Simulation summary

r2SCAN+U run on popovite (Cu5O2(AsO4)2) finished: total magnetic moment per atom = 0.0 μ_B/atom